Calculated properties

r2SCAN+rVV10 gives the reaction Si2H6(g) → SiH3* + SiH3* (dissociative adsorption) at the two atoms of one dimer (bare Si and bare Si) on Si(001)-(2×1) with all other surface sites capped by Br (A = 2.36 nm² per surface cell) (remark: not checked against measurements) an E_ads of the unreacted molecule (negative = bound) of -0.60 eV and a product energy referenced to the separated reactants of -2.53 eV.
r2SCAN+rVV10 gives the reaction O-SiMe3* + Sn(NMe2)4 → O-Sn(NMe2)3* + SiMe3(NMe2) (inhibitor's displacement; following O-H* + SiMe3(NMe2) → O-SiMe3* + HNMe2; the grafted Si is bonded to one O of the surface) on α-cristobalite SiO2(101) with 4.9 single silanols per nm² (1.63 nm² cell) (remark: not checked against measurements) an E_ads of the unreacted molecule (negative = bound) of -1.32 eV, a ΔE_rxn from the separated reactants to the separated products of -0.41 eV, a reaction energy ΔE, separated reactants → separated products, at the most favorable site found of -0.49 eV and a pre-desorption reaction energy, from separated reactants to adsorbed products of -0.27 eV.